First-principles data

We ran r2SCAN on Ti2O3 in No. 71 and found that its bulk modulus is 196 GPa. In the lab, Ti2O3 (α-Al2O3 type, R-3c) shows a bulk modulus of 207.63 GPa (296 K, adiabatic, Hill average of single-crystal constants, ultrasonic pulse).
We ran r²SCAN+U on BeMnHfO4 in No. 62 and found that its bulk modulus is 141 GPa.
When Cs2Rb2CaIn2As4 in No. 49 is calculated with r²SCAN+rVV10, the bulk modulus is 18 GPa.
When Mg2Ga2Te2S3 in No. 164 is calculated with r²SCAN+rVV10, the bulk modulus is 37 GPa.
When La2MgSiN4 in No. 11 is calculated with r²SCAN+rVV10, the bulk modulus is 151 GPa.
We ran r²SCAN+rVV10 on Cs2Cu3O2Br in No. 164 and found that its bulk modulus is 20 GPa.
When PtSbAs in No. 62 is calculated with r2SCAN, the bulk modulus is 106 GPa.
We ran r²SCAN+rVV10 on K6CdAs2Se in No. 166 and found that its bulk modulus is 17 GPa.